Computed values

Calculations on the sodium thiophosphate(001) surface (I-43m, cubic) (17.3 Å slab) with LDA (remark: doubtful: it includes the strain energy of another functional's geometry) yield a specific surface energy of 0.47 J/m2. With PBEsol, we obtain for the silver sulfide(100) surface (Cmcm, orthorhombic) (9.3 Å slab) a specific surface energy of 0.32 J/m2. Calculations on the anti-rutile dititanium nitride(100) surface (12.3 Å slab) with PBE (remark: doubtful: it includes the strain energy of another functional's geometry) yield a specific surface energy of 2.76 J/m2. Calculations on the HfNb2O6(001) surface (P42/mnm, tetragonal) (9.0 Å slab) with SevenNet-0 (machine-learned potential) yield a specific surface energy of 0.98 J/m2. With PBEsol, we obtain for the (100) surface of TaMoGe2Si2 (C2/m) (16.3 Å film) a specific surface energy of 1.94 J/m2. Calculations on the (11-20) surface of In5P3AsSb (R3m) (6.5 Å film) with PET-MAD-S 1.6 (machine-learned potential) yield a specific surface energy of 0.64 J/m2. Calculations on the ReNbSi4(100) surface (C2/m, monoclinic) (15.9 Å slab) with PBEsol (remark: doubtful: it includes the strain energy of another functional's geometry) yield a specific surface energy of 2.38 J/m2. Calculations on the AlGaNAs(11-20) surface (P3m1, trigonal) (9.0 Å slab) with SevenNet-l3i5 (machine-learned potential) yield a specific surface energy of 0.09 J/m2. With optB88-vdW, we obtain for the TiWO4(010) surface (Cmmm, orthorhombic) (13.7 Å slab) a specific surface energy of 1.08 J/m2. With PBEsol, we obtain for the alpha′-FeCo(110) surface (6.0 Å slab) a specific surface energy of 2.69 J/m2. With SevenNet-0 (machine-learned potential), we obtain for the wurtzite aluminum nitride(10-10) surface (P63mc, hexagonal) (13.5 Å slab) a specific surface energy of 2.08 J/m2. With MACE-MPA-0 (machine-learned potential), we obtain for the PdCo(11-20) surface (R-3m, rhombohedral) (7.9 Å slab) a specific surface energy of 1.65 J/m2. Calculations on the InScNBi(11-20) surface (P3m1, trigonal) (3.6 Å slab) with CHGNet 0.3.0 (machine-learned potential) (remark: doubtful: the cells may differ in a second way, such as a distortion that only some of them made, so their differences needn't come from the stated change) yield a specific surface energy of 0.02 J/m2. Calculations on the (100) surface of TaWN2 (Pmn21) (9.2 Å film) with PBE (remark: doubtful: it includes the strain energy of another functional's geometry) yield a specific surface energy of 1.27 J/m2. In the lab, Si3N4 (phase not stated) shows a mean surface energy of 1.8 J/m² (clean powder). With PBE, we obtain for the β-silicon nitride(0001) surface (P63/m, hexagonal) (7.3 Å slab) (remark: doubtful: it includes the strain energy of another functional's geometry) a specific surface energy of 2.71 J/m2. With SevenNet-0 (machine-learned potential), we obtain for the Cu2Ni(100) surface (Immm, orthorhombic) (5.0 Å slab) a specific surface energy of 1.78 J/m2. Experiment gives the (110) surface of GaP (F-43m) a surface energy of 1.9 J/m² (zinc-blende, (110) face). Calculations on the zinc-blende gallium phosphide(110) surface (F-43m, cubic) (9.6 Å slab) with PBEsol yield a specific surface energy of 0.89 J/m2. Calculations on the (001) surface of TiRuSi (Pnma) (14.5 Å film) with PET-OMat-S (machine-learned potential) yield a specific surface energy of 2.23 J/m2. With PBE, we obtain for the (110) surface of Cu2InAl3 (Fmm2) (6.6 Å film) a specific surface energy of 0.84 J/m2. With optB88-vdW, we obtain for the potassium hydride(001) surface (Fm-3m, cubic) (22.4 Å slab) a specific surface energy of 0.25 J/m2. Calculations on the SnNiCuAg(100) surface (Pmn21, orthorhombic) (8.7 Å slab) with PBEsol yield a specific surface energy of 1.14 J/m2. With r2SCAN, we obtain for the Pd2SrP2(100) surface (I4/mmm, tetragonal) (4.2 Å slab) a specific surface energy of 0.85 J/m2. With PET-MAD-S 1.6 (machine-learned potential), we obtain for the L12 Zn3Ti(111) surface (4.5 Å slab) a specific surface energy of 1.47 J/m2. Calculations on the (100) surface of Hf3Ge2 (P4/mbm) (7.1 Å film) with MS2 (remark: doubtful: it includes the strain energy of another functional's geometry) yield a specific surface energy of 2.43 J/m2. With LDA, we obtain for the NiCoB2(010) surface (Pmc21, orthorhombic) (3.9 Å slab) (remark: doubtful: it includes the strain energy of another functional's geometry) a specific surface energy of 3.05 J/m2. Calculations on the NbTaSe8(100) surface (P422, tetragonal) (18.0 Å slab) with LDA (remark: doubtful: it includes the strain energy of another functional's geometry) yield a specific surface energy of 0.22 J/m2. With SevenNet-l3i5 (machine-learned potential), we obtain for the L12 PtFe3(111) surface (Pm-3m, cubic) (6.4 Å slab) a specific surface energy of 1.62 J/m2. Calculations on the SnZrS4(110) surface (Imma, orthorhombic) (10.3 Å slab) with PBEsol yield a specific surface energy of 0.38 J/m2. Calculations on the NiPtGe2(100) surface (Pmn21, orthorhombic) (3.6 Å slab) with PET-OMAD-S (machine-learned potential) yield a specific surface energy of 1.22 J/m2. Calculations on the (001) surface of Co2C (Pnnm) (4.2 Å film) with RPBE (remark: doubtful: it includes the strain energy of another functional's geometry) yield a specific surface energy of 3.17 J/m2. Calculations on the ZrHfSi4(100) surface (Pmma, orthorhombic) (7.3 Å slab) with vdW-DF-C09 (remark: doubtful: it includes the strain energy of another functional's geometry) yield a specific surface energy of 1.92 J/m2. Measurements on Ti (phase not stated) find a mean surface energy of 1.7 J/m² (high temperature, printed temperature unit doubtful). With PBEsol, we obtain for the face-centered cubic titanium(110) surface (14.3 Å slab) a specific surface energy of 2.08 J/m2.